Calculated properties

r2SCAN on r2SCAN+rVV10 geometries gives the reaction Si-OH + CH3OH → Si-OCH3 + H2O of one molecule with one Si-OH bond in a-SiO$_2$ with OH:Si = 1:6 (Si$_{36}$O$_{75}$H$_6$ cell) (local environment of one typical 1.61 Å bond: 4 O around the attacked Si, 1 H and 1 Si on the leaving O, whose remaining bond makes 127° with that bond) (remark: barely checked against measurements; the glass is a bond-switching model; probably about 0.2 eV too low, to judge by coupled cluster on molecules; the highest of 2 saddles; a higher saddle may lie on the way) a transition-state energy (relative to the free gas and the empty glass) of 1.38 eV and an activation barrier (from the molecule's lowest state beside the bond) of 1.56 eV.
DD-r2SCAN predicts that iron replacing zirconium in monoclinic ZrO$_2$ (net magnetization 4 μB (q = 0), 5 μB (q = -1)) (remark: the spin is unsure; such barriers missed their lab check, and real ones can be far lower) has a classical capture barrier from the configuration-coordinate curves (electron capture at charge 0) of 2.30 eV.